* Cr3HfTi2N6 (P3m1), Mn substituting for Cr (site 1 of 3), 1 in 12: HSE06 (remark: doubtful: the cell isn't fully relaxed) energy of substitution 0.5 eV
* SrCa3Sn2O8 (Amm2): WC m_e* 0.36 m0
* NbBaAs (P4/nmm): BEEF-vdW N(E) within ~0.4 eV of E_F 0.470 states/eV per atom
* Ag2CuNi4Co5 (Cm): EAM (force field) bulk elastic modulus 133 GPa